Computed values

Ag₂ZnPdF₆ (silver zinc palladium fluoride) (P2₁/c, No. 14) was studied in r2SCAN meta-GGA, where its hole mass (at 3° from c) equals 3.3 m_e, its hole mass (at 3° from the normal to the bc plane) equals 17 m_e and its hole mass (along b) equals 26 m_e.

Within r2SCAN+rVV10, Sr3Si2As4 (C2/c) is found to have a hole mass (at 9° from c) of 0.31 m_e, a hole mass (at 9° from the normal to the bc plane) of 1.4 m_e and a hole mass (along b) of 2.3 m_e.